BiNi2ScO6 in R3 / DFT-r2SCAN / heat of formation -1.76 eV atom⁻¹